Simulation summary

r2SCAN predicts that LiPrO<sub>2</sub> (P2<sub>1</sub>/c, monoclinic) has a splitting of the top two valence bands of 0.13 eV.